{"formula": "monoclinic CdHg6SeTeS5", "sg": "Cm", "xc": "PBEsol", "transverse acoustic velocity vT in polycrystalline form [km s⁻¹]": 1.427, "θD^el [K]": 159.9}
{"formula": "CsBeCl3", "sg": "C2/m", "case": "(110) surface, 14.0 Å film", "xc": "r²SCAN", "γ_surf [J/m^2]": 0.13}
{"formula": "stannite Ag2ZnSnS4", "xc": "mTASK", "calculated widest band gap in the vicinity of the Fermi level [eV]": 1.407, "calculated E_LUMO − E_HOMO [eV]": 1.407}
{"formula": "tetragonal In2AlN3 (100) surface", "sg": "I-4m2", "case": "10.1 Å film", "xc": "r²SCAN", "EA [eV]": 4.48}
{"formula": "Y4RuIr2", "sg": "R-3m", "xc": "PET-OMAD-S (machine-learned potential)", "bulk modulus B0 [GPa]": 102}
{"formula": "tetragonal AlGe2Sb", "sg": "I-42d", "xc": "HSE06", "ΔEf [eV per atom]": 0.01}
{"formula": "tetragonal La3Cu2Zn (110) surface", "sg": "P4/mmm", "case": "7.7 Å film", "xc": "HISS", "electronic density of states near the Fermi level (within about 0.2 eV) [states/eV per atom]": 0.734}
{"formula": "tetragonal Y2Ag2Sn (100) surface", "sg": "P4/mbm", "case": "11.4 Å film", "xc": "r²SCAN", "average nearest-neighbor distance ⟨dNN⟩ [angstrom]": 2.914, "film thickness measured between the outermost atomic centers [angstrom]": 10.09, "minimum interatomic distance [angstrom]": 2.773}
{"formula": "triclinic RhMnSe4", "sg": "P-1", "xc": "rev-vdW-DF2", "electronic density of states near the Fermi level (within about 0.4 eV) [states/eV per atom]": 0.523, "spin polarization around the Fermi energy [%]": -2.67, "largest local spin magnetic moment μ_spin [Bohr magnetons]": 2.860}
{"formula": "monoclinic InGa3AsSb3", "sg": "Cm", "xc": "LDA", "electronic density of states near the Fermi level (within about 0.4 eV) [states/eV per atom]": 0.404}
{"formula": "tetragonal CaRu2GeAs (100) surface", "sg": "I4mm", "case": "4.2 Å film", "xc": "vdW-DF3-opt2", "calculated band gap [eV]": 0.00}
{"formula": "monoclinic ScHf2TaC4", "sg": "P2/m", "case": "neutral Sc antisite on the Ta site (Sc_{Ta}), 32-atom cell, from the pure elements", "xc": "r2SCAN+rVV10", "remark": "doubtful: it includes the strain energy of another functional's geometry", "E_form [eV]": 1.28}
{"formula": "NiAs-type AlAs", "sg": "P63/mmc", "case": "Si incorporated on the As sublattice (Si_{As}), 1 in 36", "xc": "r²SCAN", "substitution energy E_sub [eV]": 1.61}
{"formula": "monoclinic YSc4AlN6", "sg": "C2/m", "xc": "HSE06", "directionally averaged hole effective mass (harmonic mean) [m_0]": 0.361}
{"formula": "MnNiN2", "sg": "I-42d", "xc": "rev-vdW-DF2", "electronic density of states near the Fermi level (within about 0.2 eV) [states/eV per atom]": 0.734}
{"formula": "trigonal Y3Al4Ge2", "sg": "P31m", "case": "neutral Al antisite on the Ge site (Al_{Ge}), 27-atom cell", "xc": "r²SCAN", "mean outward NN displacement Δr around the defect [angstrom]": -0.003, "maximum host-atom displacement [angstrom]": 0.045}
{"formula": "monoclinic InCuGa2O4", "sg": "C2/m", "case": "neutral missing In atom (v_{In}), 32-atom cell, from the pure elements", "xc": "PET-OMAD-S (machine-learned potential)", "E_form [eV]": 0.50}
{"formula": "tetragonal HfNb2Al2", "sg": "P4/mbm", "case": "Ge incorporated on the Al sublattice (Ge_{Al}), 1 in 12", "xc": "HSE06", "electronic density of states near the Fermi level (within about 0.4 eV) [states/eV per atom]": 0.444}
{"formula": "tetragonal LaYAu4 (101) surface", "sg": "P4/mmm", "case": "10.4 Å film", "xc": "PBEsol", "electronic density of states near the Fermi level (within about 0.2 eV) [states/eV per atom]": 0.490}
{"formula": "trigonal CaCu2As2 (11-20) surface", "sg": "P-3m1", "case": "6.0 Å film", "xc": "PBEsol", "work function φ [eV]": 4.28}
{"formula": "Fe", "case": "thin film exposing the (0001) face, about 8 Å thick, with In for the outermost Fe", "xc": "LDA", "work function φ [eV]": 3.13}
{"formula": "IrN2", "sg": "P21/c", "case": "Nb substituting for Ir, 12.5% Nb", "xc": "GW (G₀W₀@r2SCAN)", "calculated widest band gap in the vicinity of the Fermi level [eV]": 0.606, "calculated E_LUMO − E_HOMO [eV]": 0.606}
{"formula": "trigonal Sn5Ge7", "sg": "P3", "case": "As incorporated on the Ge sublattice (As_{Ge}) (next to 1 Ge and 3 Sn), 1 in 21", "xc": "r²SCAN", "electronic density of states near the Fermi level (within about 0.4 eV) [states/eV per atom]": 0.182}
{"formula": "hexagonal ZrIrSn", "sg": "P-62c", "case": "Cd incorporated on the Sn sublattice (Cd_{Sn}), 1 in 12", "xc": "HSE06", "electronic density of states near the Fermi level (within about 0.4 eV) [states/eV per atom]": 0.273}